First-principles data

Formula & Space group & System & Method & Remark & Result & experiment \\
\hline
ZnSnAsP & I212121 & +3.6% uniaxial strain along [100], other dimensions held & GLLB-SC & - & calculated minimum direct energy gap 0.553 eV & - \\
Zr3SnPb2O9 & Cmmm & - & DFT-r2SCAN & - & calculated minimum direct energy gap 2.571 eV & - \\
HSbTe2 & C2/m & - & rev-vdW-DF2 & doubtful: the gap is so narrow that the bands may be crossed or inverted & calculated minimum direct energy gap 0.448 eV & - \\
matlockite-type BaFI & - & - & PBE0 & - & calculated minimum direct energy gap 5.609 eV & - \\
Zr2Hf2S5Se3 & Pm & +1.5% shear, axes [100] and [010] & HSE06+D3(BJ) & - & calculated minimum direct energy gap 1.306 eV & - \\
In2Al5P6As & R3m & +1.5% biaxial strain in the (11-20) plane & DFT-HSE06 & - & calculated minimum direct energy gap 2.498 eV; strain-induced change in total energy 5.162 meV/atom; ⟨σ_∥⟩ (tension positive) 2.478 GPa & - \\
Zr2TiS2Se4 & P3m1 & +2% biaxial strain in the (0001) plane & r²SCAN+D3(BJ)-ATM & - & calculated minimum direct energy gap 0.464 eV & - \\
NbYSe4 & C2/c & (100)-plane biaxial strain: +0.75% & DFT-HSE06 & - & calculated minimum direct energy gap 0.783 eV & - \\
GaBPAs & R3m & (0001)-plane biaxial strain: +2.4% & evGW0@r²SCAN & - & calculated minimum direct energy gap 1.823 eV & - \\
Tl3AsS3 & R3m & - & HSE06@PBE & - & calculated minimum direct energy gap 1.284 eV & - \\
CdRbSbCl6 & P312 & (0001)-plane biaxial strain: +1.2% & DFT-r2SCAN & - & calculated minimum direct energy gap 3.803 eV & - \\
C4H5F3O3 & P-1 & under 3 GPa & r²SCAN+D4 & - & calculated minimum direct energy gap 5.434 eV & - \\
C5H10N10O2 & P-1 & at 1 GPa & DD-RSH-CAM & - & calculated minimum direct energy gap 7.031 eV & - \\
SnAg2MgS4 & I222 & - & DFT-r2SCAN & - & calculated minimum direct energy gap 1.850 eV & - \\
C20Cl14N4 & P-1 & under 3 GPa & TPSSh & - & calculated minimum direct energy gap 1.939 eV & - \\
Hf2Pt2S3Se5 & P3m1 & +1% uniaxial strain along [1-100] & r²SCAN+D3(BJ) & - & calculated minimum direct energy gap 1.175 eV & - \\
Al2S3 & I4_1md & lattice parameters set to Al2Se3 values & DD-r²SCANH & - & calculated minimum direct energy gap 5.158 eV & unstrained Al2S3 (P61): band gap = 4.1 eV \\
SnTiS2Se2 & P-3m1 & - & B3PW91 & doubtful & calculated minimum direct energy gap 1.180 eV & - \\
ZnTe & P63mc & started as P63mc (form 1) & PBE0@PBE & - & calculated minimum direct energy gap 2.814 eV & ZnTe (zincblende, F-43m): band gap = 2.3 eV \\
Ge4SeTe3 & Cm & under biaxial strain of -3.6% in the (001) plane, other dimensions fixed & DFT-HSE06 & - & calculated minimum direct energy gap 0.774 eV; strain-induced change in total energy 20.88 meV/atom; ⟨σ_∥⟩ (tension positive) -3.920 GPa & - \\
LuCsO2 & R-3m & - & r²SCAN0 & - & calculated minimum direct energy gap 5.134 eV & - \\
PbRb2Br2I2 & I4/mmm & - & vdW-DF3-opt2 & - & calculated minimum direct energy gap 1.946 eV & - \\
rhombohedral AlLaO3 & R-3c & - & DFT-PBEsol & - & calculated minimum direct energy gap 3.977 eV & band gap = 5.6 eV (perovskite) \\
Ga2S2Te & I4_1md & - & DFT-HSE06 & - & calculated minimum direct energy gap 3.203 eV; direction-averaged hole mass m_h (harmonic mean) 1.685 m_e & - \\